DFT results

According to LAK on r²SCAN geometries, an In atom (with a share of the trapped electrons; neighbours O at 2.13, 2.20, 2.37 and 2.42 Å; nearest metal Zn at 2.82 Å; 5.24 Å from the defect) at interstitial H (charge -1; as a hydroxyl; nearest metals Ga at 2.5 Å, In at 2.7 Å, In at 2.8 Å, In at 3.0 Å and Ga at 3.0 Å) in amorphous In-Ga-Zn oxide (In:Ga:Zn = 2:3:1) (remark: such values missed their lab check, which had only other elements; a learned potential made the glass; it may ionize in a larger cell; metals trap two of the electrons, and in HSE06 such forms are almost never as stable as charge +1) has a ¹¹⁵In quadrupolar coupling constant C_Q of -280 MHz and an EFG tensor asymmetry of 0.34.
According to r²SCAN+rVV10//rev-vdW-DF2, HfF4(ads) on HfSi(210) (Si-term., b < c < a) (remark: the same calculation in rev-vdW-DF2 missed its lab check on binding energies) has a Gibbs free energy change on adsorption (harmonic) at 200 °C and 10 Pa of -1.35 eV, a Gibbs free energy change on adsorption (harmonic) at 300 °C and 10 Pa of -1.08 eV and a Gibbs free energy change on adsorption (harmonic) at 400 °C and 10 Pa of -0.81 eV.
At the RPBE ΔSCF on r²SCAN+rVV10 geometries level, a Mo atom (in C5MoO5; bonded to 5 C, and to 2 Ta of the surface) of the adsorbed product of the step Mo(CO)6 → Mo(CO)5* + CO* on bare Ta(110) (coverage 0.81 per nm²) (remark: its lab check passed, but had no case like this; its calibration, in a metal, may not carry over; the product may have lower forms; less sure for a transition metal in a compound) shows a Mo 3d5/2 core-level binding energy relative to EF (calibrated against one experimental peak) of 227.85 eV.
At the RPBE on r²SCAN geometries level, the recoil ejection of HfF3 from the surface of fluorinated monoclinic HfO2(001), with 7.6 bridging F per nm², then modified (O replaced by 2 F: 0.9 per nm²) (kick along the outward normal to the group HfF3 as a whole with ligands that it shared with its neighbours, which has 4 Hf-O and 3 F-Hf bonds to the surface and whose Hf lies 2.30 Å below the highest atom, 1.06 nm² cell at 0 K) (remark: not checked against measurements) shows an unrelaxed binding energy of HfF3 (cost of removal as a neutral unit, all atoms fixed) of 12.69 eV.
At the DFT-HSE06 level, a Mg dopant on a Zn site in Zn4SeS3 (P-43m) (atomically ordered alloy) shows a Mg–S nearest-neighbour bond length for charge 0 of 2.41 Å and an off-centre displacement of the Mg atom at charge 0 of 0.02 Å.
At the rev-vdW-DF2 level, the reaction HfH(cyclo[CCHCHCHCH])Cp(NH)Cl* → HfH(cyclo[CCHCHCHCH])Cp(NH)* + Cl* on Hf/N-terminated HfN(100) (remark: this method puts whole depositions too far uphill) shows an energy of reaction with all species adsorbed separately of -0.09 eV.
At the LAK on r²SCAN geometries level, an O atom (bonded to 3 In and 1 Zn; to 2 In and 1 Zn without the defect; 3.81 Å from the defect) at an O vacancy holding one H (charge +1; as H on metal; the missing O was bonded to 4 In; nearest metals In at 2.0 Å, In at 2.5 Å, In at 2.6 Å, In at 3.4 Å and In at 4.2 Å) in amorphous In-Ga-Zn oxide (In:Ga:Zn = 10:1:1) (remark: such values missed their lab check; a learned potential made the glass) shows an electric quadrupole coupling constant C_Q of the O-17 nucleus of 2.50 MHz.
According to r²SCAN+rVV10, sodium- and indium-codoped wurtzite ZnO, with 16.7% and 16.7% of cation sites occupied, respectively (fully relaxed Zn32Na8In8O48 supercell, one special quasi-random structure) (remark: not checked against measurements) has an a of 3.346 Å and a c lattice parameter of 5.259 Å.